First-principles data

PBE0-D3(BJ)//ωB97X-D3(BJ) run on gaseous Ru(dmpd)2, name: bis(2,4-dimethylpentadienyl)ruthenium (remark: not checked against measurements) finished: vertical ionization energy = 6.92 eV, adiabatic ionization energy = 6.38 eV
ωB97M-V//ωB97X-D3(BJ) run on gaseous SiClI3, name: chlorotriiodosilane finished: vertical ionization energy = 9.58 eV